Calculated properties

Task: estimate the r²SCAN+rVV10 shifted to the HSE06 gap result for KNaIrCl6 (P-31c).
Answer: refractive index at 589 nm (across c) 1.81 and refractive index at 589 nm (along c) 1.80

Q: What does r²SCAN+rVV10 shifted to the HSE06 gap give for C$_{8}$H$_{6}$Br$_{2}$CdN$_{4}$ (Cmcm)?
A: The refractive index at 589 nm (along a) is 2.10, the refractive index at 589 nm (along b) is 2.02 and the refractive index at 589 nm (along c) is 1.70.

Task: estimate the r²SCAN+rVV10 shifted to the HSE06 gap result for C16H18N4S2 (P21/c).
Answer: refractive index at 589 nm (along b) 1.73, refractive index at 589 nm (at 37° from a) 1.83 and refractive index at 589 nm (at 52° from c) 2.04

Task: estimate the r²SCAN+U shifted to the HSE06 gap result for LiMnF$_{4}$ (I4$_{1}$md).
Answer: refractive index at 589 nm (across c) 1.55 and refractive index at 589 nm (along c) 1.63

Task: estimate the r²SCAN shifted to the HSE06 gap + spin-orbit coupling result for RbBiCu$_{2}$Cl$_{6}$ (R-3).
Answer: refractive index at 589 nm (across c) 2.17 and refractive index at 589 nm (along c) 1.88

Task: estimate the r²SCAN+rVV10 shifted to the HSE06 gap result for PaHfSe$_{4}$ (C2/m).
Answer: refractive index at 589 nm (at 12° from c) 2.25, refractive index at 589 nm (along b) 2.49 and refractive index at 589 nm (at 17° from a) 2.53

Task: estimate the r²SCAN shifted to the HSE06 gap result for BaPdO$_{3}$ (R-3m).
Answer: refractive index at 589 nm (across c) 2.80 and refractive index at 589 nm (along c) 2.96

Q: What does r²SCAN+rVV10 shifted to the HSE06 gap give for PaBrCl$_{4}$ (Pnnm)?
A: The refractive index at 589 nm (along a) is 1.87, the refractive index at 589 nm (along b) is 1.87 and the refractive index at 589 nm (along c) is 1.84.

Task: estimate the r²SCAN+rVV10 shifted to the HSE06 gap result for CsLiCu$_{2}$Cl$_{4}$ (I222).
Answer: refractive index at 589 nm (along a) 1.74, refractive index at 589 nm (along b) 1.72 and refractive index at 589 nm (along c) 1.75

Task: estimate the r²SCAN+rVV10 shifted to the HSE06 gap result for RbGdMgSe3 (Cmcm).
Answer: refractive index at 589 nm (along a) 2.36, refractive index at 589 nm (along b) 2.22 and refractive index at 589 nm (along c) 2.32

Task: estimate the r²SCAN+U shifted to the HSE06 gap result for BaLaMnSnO6 (Cm).
Answer: refractive index at 589 nm (at 55° from c) 2.20, refractive index at 589 nm (along b) 2.25 and refractive index at 589 nm (at 22° from a) 2.31

Task: estimate the r²SCAN+rVV10 shifted to the HSE06 gap result for C$_{2}$H$_{4}$K$_{2}$N$_{2}$O$_{5}$ (P2$_{1}$/c).
Answer: refractive index at 589 nm (at 32° from a) 1.55, refractive index at 589 nm (along b) 1.67 and refractive index at 589 nm (at 12° from c) 1.72

Q: What does r²SCAN+rVV10 shifted to the HSE06 gap give for C$_{19}$H$_{19}$NS (P2$_{1}$)?
A: The refractive index at 589 nm (at 26° from c) is 1.75, the refractive index at 589 nm (at 28° from a) is 1.76 and the refractive index at 589 nm (along b) is 2.01.

Task: estimate the r²SCAN+rVV10 shifted to the HSE06 gap result for K2AgCaCl5 (Cmc21).
Answer: refractive index at 589 nm (along a) 1.72, refractive index at 589 nm (along b) 1.71 and refractive index at 589 nm (along c) 1.71

Q: What does r²SCAN+rVV10 shifted to the HSE06 gap give for C$_{10}$H$_{9}$ClN$_{4}$S (P-1)?
A: The refractive index at 589 nm (at 52° from a) is 1.58, the refractive index at 589 nm (at 28° from b) is 1.97 and the refractive index at 589 nm (at 37° from c) is 2.28.

Task: estimate the r²SCAN+rVV10 shifted to the HSE06 gap result for Ba$_{6}$N$_{3}$IBr$_{2}$ (P-3m1).
Answer: refractive index at 589 nm (across c) 2.42 and refractive index at 589 nm (along c) 2.44

Q: What does r²SCAN shifted to the HSE06 gap give for X1-holmium oxyorthosilicate?
A: The refractive index at 589 nm (at 30° from a) is 1.83, the refractive index at 589 nm (along b) is 1.84 and the refractive index at 589 nm (at 46° from c) is 1.86.

Q: What does r²SCAN+rVV10 shifted to the HSE06 gap give for Ba$_{5}$InSe$_{6}$ (C2/m)?
A: The refractive index at 589 nm (at 24° from a) is 2.45, the refractive index at 589 nm (along b) is 2.62 and the refractive index at 589 nm (at 44° from c) is 2.63.

Task: estimate the r²SCAN+rVV10 shifted to the HSE06 gap result for Li2Rb2Se4U (C2/m, monoclinic).
Answer: refractive index at 589 nm (at 6° from c) 2.10, refractive index at 589 nm (nearly perpendicular to the bc plane) 2.21 and refractive index at 589 nm (at 4° from b) 2.24

Q: What does r²SCAN+rVV10 shifted to the HSE06 gap give for BaAgCrTe$_{3}$ (P2$_{1}$/m)?
A: The refractive index at 589 nm (along b) is 3.11, the refractive index at 589 nm (at 14° from c) is 3.23 and the refractive index at 589 nm (at 31° from a) is 3.70.

Q: What does r²SCAN shifted to the HSE06 gap + spin-orbit coupling give for C$_{6}$H$_{18}$I$_{4}$N$_{2}$Pb (P2$_{1}$/c)?
A: The refractive index at 589 nm (perpendicular to the bc plane) is 2.16, the refractive index at 589 nm (along b) is 2.28 and the refractive index at 589 nm (along c) is 2.32.

Task: estimate the r²SCAN+rVV10 shifted to the HSE06 gap result for CsSmZnTe$_{3}$ (Cmcm).
Answer: refractive index at 589 nm (along a) 3.06, refractive index at 589 nm (along b) 2.65 and refractive index at 589 nm (along c) 2.91

Task: estimate the r²SCAN+rVV10 shifted to the HSE06 gap result for C$_{32}$H$_{16}$I$_{2}$N$_{8}$Sn (P-1).
Answer: refractive index at 589 nm (at 35° from c) 0.65, refractive index at 589 nm (at 16° from b) 0.89 and refractive index at 589 nm (at 27° from a) 1.76

Task: estimate the r²SCAN+rVV10 shifted to the HSE06 gap result for AlBS$_{3}$ (Cmc2$_{1}$).
Answer: refractive index at 589 nm (along a) 2.51, refractive index at 589 nm (along b) 2.39 and refractive index at 589 nm (along c) 2.53

Measurements on CaTiSiO5 (C2/c) find a refractive index of 1.8721 (titanite, single crystal, at 656.3 nm, least principal value) and a refractive index of 2.034 (sphene (titanite), at 589 nm, greatest principal value).
Q: What does r²SCAN shifted to the HSE06 gap give for sphene (calcium titanosilicate) (C2/c)?
A: The refractive index at 589 nm (perpendicular to the bc plane) is 1.93, the refractive index at 589 nm (along b) is 1.94 and the refractive index at 589 nm (along c) is 2.11.

Q: What does r²SCAN shifted to the HSE06 gap give for NaNbAs2O7 (P1)?
A: The refractive index at 589 nm (at 37° from b) is 1.84, the refractive index at 589 nm (at 34° from a) is 1.97 and the refractive index at 589 nm (at 40° from c) is 2.00.

As measured, KH2PO4 (I-42d) has a refractive index of 1.512 (single crystal, at 630 nm, in the basal plane).
Q: What does r²SCAN shifted to the HSE06 gap give for KH2PO4 (Cc)?
A: The refractive index at 589 nm (at 8° from a) is 1.51, the refractive index at 589 nm (nearly perpendicular to the ab plane) is 1.51 and the refractive index at 589 nm (along b) is 1.53.

Task: estimate the r²SCAN+U shifted to the HSE06 gap result for AlTiW$_{2}$O$_{8}$ (P-1).
Answer: refractive index at 589 nm (at 31° from c) 2.25, refractive index at 589 nm (at 42° from b) 2.43 and refractive index at 589 nm (at 50° from b) 2.54

Q: What does r²SCAN+rVV10 shifted to the HSE06 gap give for Ag$_{2}$InAlTe$_{4}$ (I-4)?
A: The refractive index at 589 nm (across c) is 3.37 and the refractive index at 589 nm (along c) is 3.36.

Task: estimate the r²SCAN shifted to the HSE06 gap result for LiBH$_{3}$ (C2/m).
Answer: refractive index at 589 nm (along b) 1.76, refractive index at 589 nm (at 26° from a) 1.77 and refractive index at 589 nm (at 43° from c) 1.81

Task: estimate the r²SCAN+U+rVV10 shifted to the HSE06 gap result for CrTa$_{2}$F$_{12}$ (P-1).
Answer: refractive index at 589 nm (at 9° from c) 1.56, refractive index at 589 nm (at 24° from b) 1.57 and refractive index at 589 nm (at 42° from a) 1.58

Q: What does r²SCAN shifted to the HSE06 gap give for K$_{3}$In(IO$_{3}$)$_{6}$ (P-1)?
A: The refractive index at 589 nm (at 21° from b) is 1.85, the refractive index at 589 nm (at 39° from a) is 2.00 and the refractive index at 589 nm (at 9° from c) is 2.02.